Calculated properties

* ordered Ga0.5Al0.5N [No. 156], +1.5% equibiaxial strain in (11-20): DFT-PBE calculated minimum vertical band gap 2.418 eV
* Hf2Zr2WC5 [No. 166], +0.5% equibiaxial strain in (0001): DFT-PBE D(E) averaged from about 0.2 eV below to about 0.2 eV above E_F 0.227 states/eV per atom
* LaFeGe [No. 189]: DFT-PBE calculated E_gap 0.00 eV
* GeSi5C6 [No. 157], (10-10) biaxial strain, ε_∥ = +1%, ε_⊥ = 0: DFT (LDA) hole eff. mass (directional harmonic avg.) 0.686 m0, E_strain 3.745 meV atom⁻¹, average in-plane normal stress (+ tensile, − compressive) 5.707 GPa
* WSTe [No. 186]: PBE+D3(BJ) c33 80.99 GPa, c44 28.61 GPa
* Sc2LaAlO6 [No. 146], at a pressure of 9 GPa: DFT-PBE (V − V_0)/V_0 -5.125 %
* WReTe4 [No. 187]: vdW-DF-cx formation enthalpy 0.16 eV/atom
* Cs3KAg2Bi2 [Pm]: RPBE calculated minimum vertical band gap 0.858 eV